Simulation summary

According to r2SCAN, Ba1 Ir1 O6 Sn1 (space group P312) has a magnetization M of 0.33 Bohr magnetons per atom.
According to mBEEF, Br5 I1 Mo1 Rb2 (space group I4mm) has a magnetization M of 0.22 Bohr magnetons per atom.
At the LDA level, Al1 Co4 Ge1 Mn2 (space group P4/mmm) (uniaxial strain ∥ [001]: -1.5%) shows a magnetization M of 1.13 Bohr magnetons per atom.
At the PBEsol level, Co6 Mn5 Si1 (space group Immm) ((001) plane strained biaxially by +3%) shows a magnetization M of 1.75 Bohr magnetons per atom.